Simulation summary

Formula & Space group & Case & Functional & Result \\
\hline
GaAl2B2Sb5 & Imm2 & - & GGA-PBEsol & V/N 24 Å3/atom \\
SrAg2Au & R3m & - & MACE-MPA-0 (machine-learned potential) & compression modulus 39 GPa \\
CuAu2AsS4 & I-42m & - & optB88-vdW & N(E) within ~0.2 eV of E_F 0.221 states/eV per atom \\
OsHBr6 & C2/m & - & HSE06+D3(BJ) & magnetic moment per atom 0.0 μB per atom \\
Zr2N2Se & P63/mmc & +1% (0001) biaxial strain & AM05 & calculated min. direct gap 1.426 eV \\
Ba2MgS2I2 & I4/mmm & - & HSE & calculated E_gap 3.2 eV \\
Ca2YZn3 & P4/mmm & - & r²SCAN & N(E) within ~0.2 eV of E_F 0.618 states/eV per atom; ħω_p (directional average) 4.800 eV; ħω_p,ab 5.071 eV; ⟨ρλ⟩ (orientational average) 12.93 10⁻¹⁶ Ω m²; in-plane ρ_0 × λ (⊥ c) 11.72 10⁻¹⁶ Ω m²; ρ × λ parallel to the c axis 16.31 10⁻¹⁶ Ω m² \\
chalcopyrite ZnSnAs2 & - & -0.5% (001) biaxial strain & PET-MAD-S 1.6 (machine-learned potential) & softest optical mode frequency at q = 0 (negative if unstable) 71.53 cm^-1 \\
CsRb3Sr2Ca2As4 & Fmm2 & pressurized to 1.5 GPa & GGA-PBEsol & total (electronic + ionic) dielectric constant 12 \\
Li4CaBi2 & R-3m & - & PET-OMat-S+D3(BJ) (machine-learned potential) & formation energy per atom -0.7 eV per atom \\
TiRu2NiAl2 & Cmmm & - & r²SCAN & D_calc 7.614 g/cm^3; ⟨d_NN⟩ 2.537 Å; a-axis lattice constant 4.207 Å; unit-cell edge length b 12.30 Å; cell length c 3.056 Å; average nearest-neighbor distance at the 8-coordinate Ni site 2.571 Å \\
Al2Ga2AsSb3 & Pmm2 & - & TASK & harmonic average of the effective mass of holes over crystal directions 0.175 m0 \\